Calculated properties

Q: What does r2SCAN give for the (1 0 0) surface plane of Ir3Sr2O8 (space group No. 12) (slab: large)?
A: The adsorption energy of CO by r2SCAN is -0.46 eV, the adsorption energy of H2O by r2SCAN is -1.13 eV and the adsorption energy of CO less that of H2O by r2SCAN is 0.66 eV.